Simulation summary

According to PET-OMAD-S+D3(BJ) (machine-learned potential), AlIn₂Ga₉Se₁₂ in P31m has a shear modulus (Hill average) of 20.87 GPa, a Young's modulus (Hill average) of 52.72 GPa, a highest zone-centre vibration of the computed cell of 386.3 cm⁻¹ and an energy of mixing from InGa3Se4 and AlGa3Se4 in the P3m1 structure of -4.368 meV/atom.